Computed values

| Crystal | Space group | Functional | Colour parameter L* | a* value | b* value | Chroma C* |
|---|---|---|---|---|---|---|
| orthorhombic CuSr2Zn5 | Cmcm | r²SCAN | 86 | 1 | 2 | 2 |
| PdPtGe2 | P21/m | r²SCAN | 78 | -3 | 2 | 4 |
| cubic Cu5Lu | - | r²SCAN | 83 | -2 | 4 | 4 |
| hexagonal AuGeSc | P-6m2 | r²SCAN | 77 | 0.00 | 0.00 | 0.00 |
| orthorhombic Cu3ScY | Cmcm | r²SCAN | 84 | 0.00 | 24 | 24 |
| monoclinic BiCdSb | C2 | r2SCAN+rVV10 | 86 | -1 | 0.00 | 1 |
| tetragonal Pd2Sb2Y | P4/nmm | r²SCAN | 78 | -1 | 6 | 6 |
| cubic InPt4Sr | F-43m | r²SCAN | 81 | 2 | -2 | 3 |
| tetragonal Cu4Hf3 | I4/mmm | r²SCAN | 77 | 1 | -3 | 3 |
| orthorhombic Ag2Mg8Sn | Imm2 | r²SCAN | 90 | -1 | -1 | 1 |
| Ta2VB4 | Immm | r²SCAN | 76 | 1 | 0.00 | 1 |
| Zr8C5N3 | R-3m | r²SCAN | 57 | 0.00 | -13 | 13 |
| trigonal Ag2LaScSn2 | P3m1 | r²SCAN | 76 | 0.00 | 5 | 5 |
| Y2WMoC3 | Cm | r²SCAN | 70 | 3 | 1 | 3 |
| CaSb | P-62m | r2SCAN+rVV10 | 68 | 2 | -4 | 5 |
| tetragonal AgGePd6 | P4/mmm | r²SCAN | 82 | 2 | 3 | 3 |
| monoclinic Co2La8Sr | C2/m | r²SCAN | 82 | -2 | 4 | 4 |
| LaSc4Ag5 | P4/mmm | r²SCAN | 70 | 5 | -2 | 5 |
| tetragonal CrPd2Pt | P4/mmm | r²SCAN | 81 | 4 | 1 | 5 |
| Ca3PdAg2 | P4/mmm | r²SCAN | 87 | -1 | 13 | 13 |
| LaYSc6 | P-6m2 | r²SCAN | 81 | -1 | -2 | 3 |
| orthorhombic Ca3Cu2In9 | Immm | r²SCAN | 83 | 0.00 | -3 | 3 |
| tetragonal Ca2Pd4SbSn3 | P-4m2 | r²SCAN | 83 | -2 | 23 | 24 |
| monoclinic BCTa4 | P2/m | r²SCAN | 76 | 0.00 | 1 | 1 |